DFT results

formula & space group & system & functional & result \\
\hline
TmMn$_2$Ge$_2$ & I4/mmm & -3% (110) biaxial strain & rMS-RPBEl & calculated E$_g$ 0.00 eV \\
InGa6Sb3As4 & R3m & - & PBEsol & volume per atom 26.0 Å^3/atom \\
CrMn$_3$S$_6$ & R$\bar{3}$ & - & PBEsol & total magnetic moment per atom 0.53 μB per atom \\
Ti$_4$FeAu$_3$ & P4/mmm & +1.5% (110) biaxial strain & LDA & electronic density of states near the Fermi level (within about 0.2 eV) 1.180 states/eV per atom \\
C$_3$H$_5$AuClN & P2$_1$/m & at 0.5 GPa & G0W0+BSE & E$_b$^exc of the direct-exciton ground state 1.338 eV; photon energy of the first optically allowed exciton resonance 4.651 eV; refractive index at 589 nm including excitonic effects 1.853 \\
C4H4N6Te5 & P21/c & - & HSE06+D3 & volume per atom 19.7 Å^3/atom \\
TaNb$_2$Cr$_4$Mo & Pmmm & - & HSE06 & bulk modulus K 228 GPa \\
CoPt$_3$Ni$_4$ & P4/mmm & - & r2SCAN & total magnetic moment per atom 0.77 μB per atom \\
NbRu$_4$Al$_3$ & Cmmm & -0.8% (100) biaxial strain & HSE06 & calculated E$_g$ 0.00 eV \\
V$_4$RhPt & F$\bar{4}$3m & - & HSE06 & calculated E$_g$ 0.00 eV \\
C$_{13}$H$_{16}$Ru & P$\bar{1}$ & at 8 GPa & r2SCAN+D3(BJ) & lowest zone-center optical phonon frequency (negative if imaginary) 73.11 cm⁻¹ \\
CrMn$_2$I$_6$ & C2/m & +1% (001) biaxial strain & r2SCAN+rVV10 & volume per atom 34.0 Å^3/atom \\